{"compound": "reaction CO₂* → CO* + O* on Ru(0001) precovered with 5.9 CO per nm²", "system": "surface cell area 1.02 nm²", "method": "rev-vdW-DF2", "remark": "this method missed its lab check on clean surfaces' barriers", "activation energy from the adsorbed reactant [eV]": 0.27, "reverse activation energy relative to the separately adsorbed products [eV]": 1.53, "change in transition-state energy from the clean surface, with both energies relative to the gas [eV]": 0.13}
{"compound": "baddeleyite-type hafnia", "system": "Mg(Hf)-Si(Hf) pair, q = -2, point group C1", "method": "HSE06 at r2SCAN's lattice", "average distance between the defect Si atom and 4 neighboring O atoms [Å]": 1.661}
{"compound": "gas-phase unimolecular decomposition of the IrBr(CO) cation to the IrBr cation and neutral CO", "method": "ωB97M-V//ωB97X-D3(BJ)", "remark": "not checked against measurements", "fragmentation energy at 0 K [eV]": 2.19}
{"compound": "α-quartz silica", "space_group": "P3₂21", "system": "Sn(Si)-Oᵢ pair, charge +2, spin 1, about C1 symmetry, nucleus: Sn with 5 O at 1.88 to 2.39 Å, part of the defect, 3.42 Å from the atom with the most spin", "method": "r2SCAN on HSE06 geometries", "spin-up minus spin-down electron count in the atom's Voronoi cell [electrons]": 0.000}
{"compound": "CHCl⁻ formation through loss of neutral CH₂ in DEA to gaseous C₂H₃Cl", "system": "parent molecule: chloroethylene", "method": "B2GP-PLYP-D3(BJ)//ωB97X-D3(BJ)", "remark": "not checked against measurements", "minimum energy thermochemically required for the reaction at 0 K [eV]": 5.81}
{"compound": "amorphous Al2O3 on β-Ga2O3(-201)", "system": "Al atom (bonded to 5 O at 1.80 to 1.96 Å; 5.1 Å into the amorphous Al2O3 from the interface) in a stack", "method": "PBEsol ΔSCF on HSE06 geometries", "remark": "atoms' shifts narrowly missed their lab check; one small model of the interface; the glass has partly ordered; the frozen core made Al's shifts 12% off in test molecules", "Al 2p XPS peak shift towards higher binding energy from the average position inside the amorphous Al₂O₃ [eV]": 0.14, "Al 2p XPS shift (initial-state part, referenced to the average peak position inside the amorphous Al₂O₃ film) [eV]": 0.17, "final-state screening component of the Al 2p XPS shift from the mean line in the bulk-like region of the amorphous Al₂O₃ [eV]": -0.03}
{"compound": "SiH₃OCH(CH₃)₂/TiSi₂(021) adsorption system (C49 phase, Si outermost layer, axes ordered a < c < b)", "method": "detailed balance with unit sticking on r2SCAN+rVV10//rev-vdW-DF2", "remark": "the same calculation in rev-vdW-DF2 missed its lab check on binding energies", "log₁₀ of the desorption rate coefficient in s⁻¹ at 200 °C": 11.3, "log₁₀ of the desorption rate coefficient in s⁻¹ at 300 °C": 12.3, "log₁₀ of the desorption rate coefficient in s⁻¹ at 400 °C": 12.9}
{"compound": "amorphous AlOF", "system": "reaction Al* + 3 F* + H2(g) → Al vacancy + AlHF2(g) + HF(g) at a top Al atom (originally bonded to 4 F and 2 O), in a rebuilt form of the surface, 1.39 nm² cell", "method": "r2SCAN+rVV10", "remark": "this method missed its lab check on which materials etch; one site of one small amorphous model", "overall reaction energy per atom removed [eV]": 7.21}
{"compound": "aqueous Ga–As oxidation reaction between Br₂ and the Ga(OH)₂(H₂O)–AsH₂ molecular cluster model of GaAs", "system": "multistep oxidation in 1 M etchant with 3 extra explicit solvent waters", "method": "ωB97M-V/SMD//B3LYP-D4", "remark": "this method missed its lab check; no saddle was found, so a constrained structure stands in for it; includes the metal's uptake of water; the metal may hold too few waters", "electronic energy of the first transition state relative to the separated reactants (As-Br forms and Br-Br breaks) [kJ/mol]": -59.2, "relative electronic energy of TS2 (As–Br bond forming, separated reactants = 0) [kJ/mol]": -222.2}
{"compound": "the Σ3 (112)[1-10] symmetric tilt grain boundary (coherent twin) in bcc V", "method": "r²SCAN", "minimum V–V separation [Å]": 2.55}
{"compound": "SiMe4 adsorbed on hydroxylated anatase TiO2(001), with 4.7 terminal OH per nm²", "system": "adsorbed as the whole molecule, 0.78 per square nanometre", "method": "HSE06-D3//r2SCAN+rVV10", "remark": "not checked against measurements; the real surface's reconstruction is left out", "adsorption energy (negative if bound) [eV]": -0.59}
{"compound": "2H-MoS₂:Nb (P63/mmc, [Nb] = 7.7×10²⁰ cm⁻³, 4.17% of Mo sites)", "system": "periodically doped bulk layered solid, neutral dopants, cell held at the pristine r2SCAN+rVV10 size and shape, no spin-orbit interaction", "method": "LAK on r2SCAN+rVV10 geometries", "remark": "not checked against measurements", "energy of the conduction valley at K relative to the band edge (undoped host) [eV]": 0.039, "change on doping in the energy of the conduction valley at K relative to the band edge [eV]": 0.026}